Crystal & Symmetry & Case & Method & Remark & Result \\
\hline
HCl-dosed m-HfO$_2$($\bar{1}$11), initially clean, at an uptake of 5.3 HCl nm⁻² & - & 1.31 nm² supercell & r2SCAN+rVV10 & a rebuilt layer, which a real surface needn't reach & ⟨q$_{Bader}$⟩, added H, CN_O = 1 0.63 e; r(H-O), average bond length for added H atoms bonded to 1 O 0.979 Å \\
a-InGaZnO$_4$ (cooling rate 270 K/ps) & - & O atom (bonded to 1 In and 2 Ga; 1.73 Å from the defect) at interstitial H (charge +1; as a hydroxyl; nearest metals Ga at 2.4 Å, Zn at 2.6 Å, Ga at 2.6 Å, In at 2.7 Å and In at 2.7 Å) & r²SCAN & not checked against measurements; a learned potential made the glass; without the cell's charged background, about 0.2 eV higher per unit of positive charge; with the core hole its sign may differ & initial-state O 1s core-level binding energy shift relative to the O average in the defect-free film 0.45 eV; initial-state ΔBE(O 1s) vs. the same atom without the defect 0.42 eV \\
one Hf atom on free-standing pristine monolayer GaS & - & - & rev-vdW-DF2 on r2SCAN+rVV10 geometries & not checked against measurements; a trap on the path costs more to leave; the highest hop lies on one face, not in the crossing & barrier to cross the sheet from its landing position 0.07 eV \\
gaseous GaH2(NEt2) & - & name: (diethylamido)dihydridogallium & binary-encounter-Bethe (BEB) theory on Hartree-Fock orbitals with an ωB97M-V threshold & not checked against measurements & maximum total electron-impact ionization cross section 16.6 Å²; incident electron energy at maximum ionization cross section 75 eV \\
gas-phase dissociation GaMe(PH3)⁻ → Ga(PH3)⁻ + CH3 & - & - & ωB97M-V//ωB97X-D3(BJ) & not checked against measurements; a structure keeps a stray imaginary mode; more diffuse functions might bind the anion more; the ion is at best metastable & E$_{diss}$ at 0 K 2.25 eV \\
the aqueous cleavage of the Si-O bond of Si(NH2)(OH)2-OSiH3 (a cluster model of silicon oxynitride) by HF2⁻ & - & 3 further explicit waters, etchant at 1 mol/L, associative path & LC-ωPBE-D3(BJ)/SMD//B3LYP-D4 & this method missed its lab check & Gibbs free energy of the reactant complex relative to the separated reactants at 25 °C 10.9 kJ/mol; relative Gibbs energy of TS1 (Si-F formation, 25 °C, separated reactants taken as zero) 41.8 kJ/mol; G(first intermediate, adduct) − G(separated reactants) at 25 °C -23.2 kJ/mol; Gibbs free energy of TS2 (Si–F bond formation) relative to the separated reactants at 25 °C 29.8 kJ/mol; ΔG of the second intermediate vs. separated reactants (adduct, 25 °C) -15.2 kJ/mol; ΔG‡ for Si-O bond cleavage via TS3 measured from the separated reactants at 25 °C 43.8 kJ/mol \\
SiFI3 adsorbed on Ni-terminated δ-Ni2Si(100) (axes b < a < c) & - & - & RPBE//rev-vdW-DF2 & the same calculation in rev-vdW-DF2 missed its lab check & E$_{ads}$ (negative if bound) -0.47 eV; formation energy relative to HF(g), SiH$_4$(g), HI(g) and H$_2$(g) -3.28 eV \\
β-gallium(III) oxide & - & six-coordinate (octahedral) Ga site & r²SCAN & - & nearest-neighbor Ga–O distance (3 O atoms) 1.95 Å; radial force constant k$_r$ between Ga and each of its 3 nearest O neighbours 6.1 eV/Å²; Ga–O distance (4th nearest O atom) 2.01 Å; k$_{stretch}$(Ga–O) for the 4th nearest O 3.3 eV/Å²; distance from Ga to each of its 5th through 6th closest O neighbors 2.08 Å; bond-stretching force constant k between Ga and its 5th through 6th closest O atoms 1.2 eV/Å² \\
a single Ag adatom on one layer of pseudomorphic Ag on W(110) & - & - & transition-state theory on PBEsol with r2SCAN+rVV10's prefactor & not checked against measurements; the clean slab's structure differs between functionals; the added element's arrangement is assumed & rate constant k$_{hop}$(25 °C) per path, easiest direction 8.6e+07 s⁻¹; rate constant k$_{hop}$(100 °C) per path, easiest direction 6.1e+08 s⁻¹; rate constant k$_{hop}$(250 °C) per path, easiest direction 5.7e+09 s⁻¹; rate constant k$_{hop}$(400 °C) per path, easiest direction 1.9e+10 s⁻¹ \\
gas-phase dissociative electron attachment e⁻ + ZnH(OtBu) → ZnH⁻ + OtBu & - & - & B2GP-PLYP-D3(BJ)//ωB97X-D3(BJ) & not checked against measurements & reaction threshold energy from thermochemistry at 0 K 3.18 eV \\
gaseous ZrH4 & - & name: zirconium tetrahydride & ωB97X-D3(BJ) & - & energy of zero-point vibrations 0.604 eV; minimum harmonic frequency ω$_{min}$ 535 1/cm; highest harmonic frequency ω$_{max}$ 1784 1/cm \\
amorphous form of In$_2$O$_3$ & - & O atom (neighbours In at 2.04 Å (which has 5 O), In at 2.07 Å (5 O), In at 2.16 Å (5 O); 2.89 Å from the defect) at an O vacancy (charge 0; the missing O was bonded to 4 In; nearest metals In at 1.6 Å, In at 2.1 Å, In at 2.1 Å and In at 2.7 Å) & LAK ΔSCF on r2SCAN geometries & not checked against measurements; a learned potential made the glass; it may ionize in a larger cell & O 1s core-level shift (CLS) from the mean O binding energy in the pristine film 0.26 eV \\
ruthenium aluminide (RuAl) & No. 221 & Pt-on-Al substitution & PBEsol + defect scattering theory & not checked against measurements & specific residual resistivity (dilute limit) 6.95 μΩ cm per at.% \\
bare C54-phase TiSi$_2$(001) & - & reaction [C4H9O3P]H* + HfCl4 → [C4H9O3P]HfCl3* + HCl at a full inhibitor layer of butylphosphonic acid (bound by BuPO3H2 → PC4H10O3* + H*; 3.8 per nm²), at a gas pressure of 10 Pa, in a 1.57 nm² simulation cell & transition-state theory on optB88-vdW//r2SCAN+rVV10 & not checked against measurements; a chelated product may be lower; the slab has a lower form; with estimated vibrations & log10 of the reverse rate constant in s⁻¹ at 250 °C 12.1 \\
germanium (Ge) & - & substitutional Co impurity, total spin moment of 1 μB in the 0 charge state and 2 μB in the -1 charge state & HSE & may be a broken-symmetry spin state; depends on the cell's size; such barriers missed their lab check, and real ones can be far lower & activation barrier for capture of a hole at charge -1, Marcus model 0.12 eV \\
cobalt disilicide (CoSi$_2$) & No. 225 & Ni-on-Si substitution & RPBE & not checked against measurements & ΔE$_f$ relative to the most stable Ni site (Co-rich limit set by E$_f$ = 0 for a native defect) 1.36 eV; ΔE$_f$ relative to the most stable Ni site (Si-rich limit set by E$_f$ = 0 for a native defect) 2.72 eV; defect formation energy relative to the lowest-energy Ni site, with chemical potentials halfway between their extremes 2.04 eV \\